First-principles data

Q: What does DFT-PBEsol give for the (110) face of In2GeSTe2 (space group I4mm, No. 107) (8.9 Å thick) (remark: doubtful: the cell's symmetry or starting geometry may have kept it from a lower structure)?
A: The density of states within about 0.2 eV of the Fermi energy is 0.364 states/eV per atom.

Q: What does DFT-r2SCAN give for the (100) face of RhAs (space group Pnma, No. 62) (11.2 Å thick)?
A: The density of states within about 0.2 eV of the Fermi energy is 0.608 states/eV per atom.

Task: estimate the DFT-HSE06 result for the (110) face of Al3NiMn2 (space group P4/mmm, No. 123) (5.9 Å thick).
Answer: density of states within about 0.2 eV of the Fermi energy 0.278 states/eV per atom and maximum spin magnetic moment on a single atom 4.188 μB

Q: What does DFT-r2SCAN give for the (010) face of Zn3Ni7 (space group C2/m, No. 12) (5.4 Å thick)?
A: The density of states within about 0.2 eV of the Fermi energy is 0.784 states/eV per atom, the spin polarisation near the Fermi level is -53.21 % and the maximum spin magnetic moment on a single atom is 0.889 μB.

Q: What does DFT-HSE06 give for the (001) face of Sn2AuPd8 (space group C2/m, No. 12) (12.1 Å thick)?
A: The density of states within about 0.2 eV of the Fermi energy is 0.339 states/eV per atom.

Task: estimate the DFT-r2SCAN result for the (001) face of Ag4BaAs2 (space group P4_2/mnm, No. 136) (8.6 Å thick).
Answer: density of states within about 0.2 eV of the Fermi energy 0.249 states/eV per atom

Q: What does DFT-HSE06 give for the (110) face of Cu2LiSi (space group Fm-3m, No. 225) (6.0 Å thick)?
A: The density of states within about 0.2 eV of the Fermi energy is 0.329 states/eV per atom.

Task: estimate the HISS result for PdPtHfMg (space group F-43m, No. 216).
Answer: density of states within about 0.2 eV of the Fermi energy 0.404 states/eV per atom and mean magnitude of the group velocity on the Fermi surface 7.850 10⁵ m/s

Task: estimate the DFT-PBEsol result for the (101) face of Zn5Sc4Ca (space group P4/mmm, No. 123) (9.9 Å thick).
Answer: density of states within about 0.2 eV of the Fermi energy 1.067 states/eV per atom

Task: estimate the DFT-HSE06 result for the (110) face of GaPdNb (space group I4mm, No. 107) (12.3 Å thick).
Answer: density of states within about 0.2 eV of the Fermi energy 0.430 states/eV per atom

Q: What does DFT-HSE06 give for the (010) face of MoWGe2Si2 (space group Amm2, No. 38) (4.6 Å thick) (remark: doubtful)?
A: The density of states within about 0.2 eV of the Fermi energy is 0.389 states/eV per atom.

Q: What does DFT-PBEsol give for the (10-10) face of GaAu2Y3Mg3 (space group P-62m, No. 189) (19.7 Å thick) (remark: doubtful)?
A: The density of states within about 0.2 eV of the Fermi energy is 0.698 states/eV per atom.